Simulation summary

| Crystal | Symmetry | Theory | Result |
|---|---|---|---|
| ScPd6In8 | R-3 | DFT-r2SCAN | interband ε2 (0.5 eV) 70; interband ε2 (0.75 eV) 35; interband ε2 (1 eV) 23; interband ε2 (1.25 eV) 18; interband ε2 (1.5 eV) 20; interband ε2 (2 eV) 24 |
| ScTaNb2C4 | P2/m | DFT-r2SCAN | volume 11.4 Å³ per atom |
| Ta3V2W4 | P-3m1 | DFT-r2SCAN | width of hyperbolic range 0.00 eV; mean interband ε2 from 800 to 2500 nm 33 |
| LiCa2TcN4 | Pmn2_1 | DFT-r2SCAN | energy above hull 0.0 meV/atom; cohesive energy 4.75 eV/atom; density 3.26 g/cm³ |
| C28H32N6 | P-1 | r2SCAN+rVV10 | distance to the next valence band 0.07 eV |
| Sr2SnGeSe4 | P2/m | r2SCAN+rVV10 | electron density of states mass 0.31 m_e; effective density of conduction states at 300 K 4.4e+18 per cm³; distance to the next conduction band 0.87 eV; hole mass 0.69 m_e; hole density of states mass 0.70 m_e; effective density of valence states at 300 K 1.5e+19 per cm³ |
| Rb3TlNp2S6 | C2/m | DFT-HSE06 | calculated least direct gap 1.57 eV |
| Au8GaGe2 | P2/m | DFT-r2SCAN | formation energy 0.03 eV per atom |
| C12H14O4Zn | Cc | r2SCAN+rVV10 | electron mass within layers 3.2 m_e; electron density of states mass 5.4 m_e; effective density of conduction states at 300 K 3.1e+20 per cm³; distance to the next conduction band 0.07 eV; hole mass 4.1 m_e; hole mass within layers 3.8 m_e |
| CuSeF | Pmn2_1 | DFT-r2SCAN | permittivity at 633 nm (ε1) -3.2; permittivity at 633 nm (ε2) 11 |
| SrZn2In2 | I4/mmm | DFT-r2SCAN | bulk modulus 52 GPa |
| W3MnIr4 | I4/mmm | DFT-r2SCAN | resistivity times mean free path along worst axis 23.0 ×10⁻¹⁶ Ω m² |